Task: estimate the rev-vdW-DF2 result for an adlayer of Cp on Si-terminated NiSi2(111) (1.54 nm² cell).
Answer: work function at an adsorbate density of 2.6 nm⁻² 4.07 eV, q$_{Bader}$ per adsorbate (average, 2.6 nm⁻²) -1.32 e, work function at an adsorbate density of 3.9 nm⁻² 4.36 eV, q$_{Bader}$ per adsorbate (average, 3.9 nm⁻²) -0.61 e, work function at an adsorbate density of 5.2 nm⁻² 4.28 eV and q$_{Bader}$ per adsorbate (average, 5.2 nm⁻²) -0.60 e